| crystal | space group | system | method | remark | result |
|---|---|---|---|---|---|
| TiSi2 | Fddd | 0.2 at.% excess Si, with a the shortest axis and c the longest | RPBE + transition-state theory with r2SCAN vibrations | the same calculation in r2SCAN missed its lab check on diffusion in compounds; leaves out a mechanism that could be faster; a lower path may exist | activation energy for net-transport (non-tracer) diffusion of Ti along the c axis at 300 °C 4.00 eV; base-10 logarithm of the net-transport diffusion coefficient of titanium along [001], as distinct from its tracer value, in cm²/s at 100 °C -56.1; base-10 logarithm of the net-transport diffusion coefficient of titanium along [001], as distinct from its tracer value, in cm²/s at 300 °C -37.2; base-10 logarithm of the net-transport diffusion coefficient of titanium along [001], as distinct from its tracer value, in cm²/s at 400 °C -32.0 |
| the gas-phase dissociation Cr(OH)⁻ → Cr + OH⁻ | - | - | ωB97M-V//ωB97X-D3(BJ) | not checked against measurements | 0 K dissociation energy 2.70 eV |
| +2 charge state of the peroxide created when holes self-trap in amorphous 4:1:1 In-Ga-Zn oxide | - | located within a few Å of an O atom contributing to the VBM, whose bonds were originally 1.91 and 1.91 Å to Zn and 2.12 Å to In, ε_F at the CBM, relative to the defect-free host | DFT-r2SCAN | a learned potential made the glass; not checked against measurements, and a related check on crystals missed; one site in one model | ΔE_f (charge +2) 2.22 eV |
| HfSiO4 | I41/amd | Al migration by the interstitial mechanism, path: the lowest for long-range travel along one line, charge +3 | DFT-r2SCAN | not checked against measurements | lowest principal component of the activation elastic dipole tensor, transition state minus the orientation average of the ground state (positive if the crystal expands) 0.9 eV; middle principal value of the elastic dipole difference between the transition state and the orientational average of the ground state, positive for expansion 4.3 eV; largest principal value of the saddle-point elastic dipole tensor relative to the orientationally averaged ground-state dipole tensor (positive for lattice expansion) 4.6 eV |